a free-standing (001) film of 6 cation layers cut from tetragonal (P42/nmc) HfO2, indexed on a 3.6 × 3.6 × 5.2 Å cell, with 2 H2O taken up on each face per 25 Å² cell
functional: r²SCAN+rVV10
remark: not checked against measurements; the film left that phase as it relaxed, and what it became depends on the search; sensitive to the arrangement of H
out-of-plane distance between metal-ion layers 1 and 2, numbered from the termination with the higher vacuum level: 2.659 Å
out-of-plane distance between metal-ion layers 2 and 3, numbered from the termination with the higher vacuum level: 2.652 Å
out-of-plane distance between metal-ion layers 3 and 4, numbered from the termination with the higher vacuum level: 2.651 Å
out-of-plane distance between metal-ion layers 4 and 5, numbered from the termination with the higher vacuum level: 2.652 Å
out-of-plane distance between metal-ion layers 5 and 6, numbered from the termination with the higher vacuum level: 2.658 Å

freestanding (001)-oriented ZrO2 thin film 6 cation layers thick, cut from the ferroelectric orthorhombic Pca2_1 phase, polar axis [001], (1×2) surface cell of 53 Å² with 1 × (OH⁻ adsorbed on the P+ surface, H⁺ on the P− surface)
functional: r²SCAN+rVV10
remark: not checked against measurements
Δd_1,2/d_bulk (cation layers counted from the positive-polarization face): -2.3 %
Δd_2,3/d_bulk (cation layers counted from the positive-polarization face): 1.8 %
Δd_3,4/d_bulk (cation layers counted from the positive-polarization face): 0.4 %
Δd_4,5/d_bulk (cation layers counted from the positive-polarization face): 2.1 %
Δd_5,6/d_bulk (cation layers counted from the positive-polarization face): 0.0 %

single H2S molecule on freestanding graphene with a pore formed by removing one six-carbon ring and capping each of the 6 edge atoms with one H, transition-state structure for through-plane transport
functional: r²SCAN+rVV10
harmonic vibrational wavenumber ν̃ of the guest, 7th highest mode, host atoms frozen: 273 cm⁻¹
harmonic vibrational wavenumber ν̃ of the guest, 8th highest mode, host atoms frozen: 241 cm⁻¹
imag. freq. along the path (fixed sheet): 154 cm⁻¹

gaseous RhO(OH), name: hydroxooxorhodium
functional: r²SCAN-D4//ωB97X-D3(BJ)
remark: the singlet is spin-contaminated, so the true gap is probably about twice this
singlet–triplet electronic energy gap (ES − ET): 0.13 eV

bare AlN(10-10), surface Al atom (bonded to 3 N, and to Ru of the adsorbate; 0.2 Å below the adsorbate-free surface's top heavy atom; one of 2 alike) beside intact adsorbed RuCp2, coverage 1.08 per nm²
functional: r²SCAN on r²SCAN+rVV10 geometries
remark: partly dissociated, with a bond stretched by over 18%
Bader atomic charge q(Al) in the electronic ground state: 2.37 e
final-state Bader charge of Al, including the core-hole charge: 2.48 e

wurtzite AlN with Mg on 25% of the cation sites and Hf on 25% of the cation sites, stress-free, one quasi-random Al24Mg12Hf12N48 cell, uniform polarization reversal through the layered hexagonal structure
functional: r²SCAN
remark: not checked against measurements
switching barrier Eb: 45.6 meV per formula unit
energy of the switched state relative to the initial state, with the dopant sites unchanged: -4.7 meV per formula unit
Ps along c (ΔP/2): 102.6 μC/cm²

diamond cubic Si (space group Fd-3m, no. 227), substitutional C dopant paired with Co in an interstitial position (C_Si–Co_i), charge 0, spin 1/2, about C2v symmetry, nucleus: Co with 9 Si at 2.34 to 2.66 Å, part of the defect and with the most spin
functional: HSE06
remark: transition-metal guests' couplings missed their lab check; the orbital term is left out, and may be large
isotropic hyperfine coupling constant of ⁵⁹Co: -226 MHz
anisotropic ⁵⁹Co hyperfine parameter b (A∥ = a + 2b): -133 MHz

reaction IrCp(CO)2* → Ir(cyclo[CCHCHCHCH])(CO)2* + H* on Ir(211)
functional: rev-vdW-DF2
remark: this method missed its lab check; it probably has a faster way to split
transition-state level on the energy profile, with the gas-phase reactant as zero: -4.17 eV

the reaction MoCp(CO)(NO)* → MoCp(NO)* + CO* on Mo(110)
functional: optB88-vdW//rev-vdW-DF2
remark: this method puts whole depositions too far uphill
surface reaction energy ΔE, each adsorbate in its own cell: 0.83 eV

hydrolytic cleavage of the boron–oxygen bond of the B2O3 model compound B(OH)2-OB(OH)2 by H2O in an aqueous medium, associative reaction in pure water with 3 more waters included explicitly
functional: DLPNO-CCSD(T)/CBS//B3LYP-D4 plus ωB97M-V/SMD solvation
remark: this method missed its lab check; in ωB97M-V/SMD it lies below a neighboring minimum, so is no barrier from that side
ΔG of TS2 vs. separated reactants (H transfer, 25 °C): 46.2 kJ mol⁻¹
G_rel of the 3rd TS (H transfer, T = 25 °C, zero at separated reactants): 53.8 kJ mol⁻¹

reaction Ru(dmpd)* + O* → Ru(CH3C(CH2)CHC(CH2)CH2)* + OH* on Ru(10-15), dmpd: 2,4-dimethylpentadienyl
functional: r²SCAN+rVV10//rev-vdW-DF2
remark: the same calculation in rev-vdW-DF2 missed its lab check
activation barrier with respect to the separately adsorbed reactants: 1.84 eV

solid Hf(C13H14Si)(NMe2)2 (C13H14Si has SMILES c1c[cH-]c([Si]2(c3cc[cH-]c3)CCC2)c1), hypothetical P-1 molecular crystal with 2 formula units in the primitive cell, packing taken from the Zr analog
functional: r²SCAN+rVV10//rev-vdW-DF2
remark: the same calculation in rev-vdW-DF2 missed its lab check on differences between like compounds
energy of sublimation in the static-lattice approximation: 130.7 kJ mol⁻¹
sublimation enthalpy at 298 K, estimated as the static lattice energy magnitude minus 2RT: 125.7 kJ mol⁻¹

dissociative electron attachment to gas-phase AsOF3 yielding O⁻ and AsF3
functional: r²SCAN-D4//ωB97X-D3(BJ)
remark: not checked against measurements
thermodynamic threshold energy at 0 K: 1.37 eV

aqueous [Fe(C2H3O2)(H2O)5]⁺, octahedral, quintet, ligand bound by 1 carboxyl O; ligand, in any protonation state: acetate
functional: ωB97M-V/SMD//B3LYP-D4 with 12 explicit outer waters
intrinsic atomic orbital charge summed over the explicit outer waters: 0.31 e

IrGe (space group Pnma, no. 62), r2SCAN cell and atomic positions, with c > a > b
functional: r²SCAN + Boltzmann transport with a constant mean free path
remark: this method missed its lab check; so anisotropic that a polycrystal's value can lie far from the mean
low-field Hall coefficient R0 for H ∥ a at T = 295 K: 1.36 ×10⁻¹⁰ m³/C
ordinary RH at 295 K (H ∥ b, low-field limit, negative if electron-like): 1.13 ×10⁻¹⁰ m³/C
ordinary weak-field Hall coefficient at 295 K with the field along the c axis (negative for electron-like carriers): 2.15 ×10⁻¹⁰ m³/C
direction-averaged ordinary low-field Hall coefficient RH at 295 K (negative for electrons): 1.55 ×10⁻¹⁰ m³/C

ZnGaInO4 (space group P2/m, no. 10), Al incorporated on the Zn sublattice paired with an O vacancy (Al_Zn–V_O), cation-ordered structure, O site coordinated by 3 In + 1 Zn (mean distance 2.12 Å), total magnetic moment 0 μB for q = +3 and 1 μB for q = +2
functional: DD-r²SCAN
remark: one charge is never the lowest (negative U); the pair isn't bound at some charges; such values missed their lab check
Franck–Condon relaxation energy in charge state +3 after a vertical transition from charge state +2: 1.06 eV
Huang–Rhys factor S for relaxation in charge state +3 from the geometry of charge state +2: 40
1D effective phonon energy ħΩ, charge +3, +3/+2 CCD: 22 meV
1D effective phonon energy ħΩ, charge +2, +3/+2 CCD: 21 meV
emission linewidth at 0 K for hole capture by the +2 charge state: 0.45 eV

gas-phase reaction MoOCl4 + Si(NH2)(OSiH3)3 → Mo(NHSi(OSiH3)3)(OH)Cl4, second reactant: a molecular model of an amino group on oxide; surface modeled: silicon oxynitride
functional: ωB97X-D3(BJ)
net charge on the Mo atom in reactant 1 by Hirshfeld partitioning: 0.82 e
H–N bond length (reacting bond, second reactant): 1.01 Å
H–N Mayer bond order in the second reactant (reacting bond): 0.93

silanol-terminated SiO2 (α-cristobalite, (101) face) with 4.9 single ≡Si–OH sites per nm², C atom (in C4H11NSi; bonded to 3 H and Si) of the adsorbed product of the step O-SiMe2(NMe2)* + H → O-SiMe(NMe2)(CH2)* + H2 (earlier: SiMe2(NMe2)2 binds at O-H and loses NMe2 as HNMe2), coverage 0.61 × 10¹⁴ cm⁻²
functional: r²SCAN ΔSCF on r²SCAN+rVV10 geometries
remark: its lab check passed, but had no case like this; the product may have lower forms
C 1s BE (vs. E_vac of the adsorbate-free surface, one-point calibration to experiment): 289.96 eV

gaseous CoCl2Br, name: bromodichlorocobalt
functional: binary-encounter-Bethe (BEB) theory on Hartree-Fock orbitals with an ωB97M-V threshold
remark: not checked against measurements; Hartree-Fock's electronic state may differ from DFT's
electron-impact total ionization cross section (TICS) at 12 eV: 0.0787 Å²
electron-impact total ionization cross section (TICS) at 15 eV: 1.32 Å²
electron-impact total ionization cross section (TICS) at 20 eV: 4.39 Å²
electron-impact total ionization cross section (TICS) at 30 eV: 8.24 Å²
electron-impact total ionization cross section (TICS) at 50 eV: 11.4 Å²
electron-impact total ionization cross section (TICS) at 70 eV: 12.0 Å²

Ba-substituted anatase TiO2 with 1 Ba on the Ti sublattice and 1 vacancy on the O sublattice per 16 f.u., relaxed to zero stress, lowest-energy configuration sampled, SG P1, axes as in ideal anatase, a ≤ b
functional: r²SCAN+rVV10
remark: not checked against measurements; the anatase cell is partly reconstructed; functionals disagree on whether it's polar; the cell is polar, so this may be a frozen ferroelectric's response; includes local shifts around the defects
point-charge polarization with formal ionic charges: 16.0 μC/cm²

eta-TiNi3 (space group P63/mmc), r2SCAN structure
functional: HSE06 + Boltzmann transport with a constant relaxation time
remark: the same calculation in r2SCAN missed its lab check on Hall coefficients for a constant mean free path; a component's sign depends on the scattering that is assumed
low-field Hall coefficient R0 for H ∥ a at T = 295 K: 12.6 ×10⁻¹⁰ m³/C
ordinary weak-field Hall coefficient at 295 K with the field along the c axis (negative for electron-like carriers): 41.2 ×10⁻¹⁰ m³/C
direction-averaged ordinary low-field Hall coefficient RH at 295 K (negative for electrons): 22.2 ×10⁻¹⁰ m³/C

reaction Ni(iPr-amd)* → Ni* + iPr-amd* on Si-terminated NiSi2(111), iPr-amd: N,N'-diisopropylacetamidinate
functional: RPBE//rev-vdW-DF2
remark: this method puts whole depositions too far uphill
surface reaction energy ΔE, each adsorbate in its own cell: 0.57 eV

gas-phase ion-pair formation e⁻ + Hf(NMe2)3(OiPr) → Hf(NMe2)2(OiPr)⁺ + NMe2⁻ + e⁻
functional: PBE0-D3(BJ)//ωB97X-D3(BJ)
remark: not checked against measurements
thermodynamic threshold energy at 0 K: 8.90 eV

the gas-phase ion-pair formation e⁻ + HfBr2 → HfBr⁺ + Br⁻ + e⁻
functional: r²SCAN-D4//ωB97X-D3(BJ)
remark: not checked against measurements
thermodynamic threshold energy at 0 K: 8.20 eV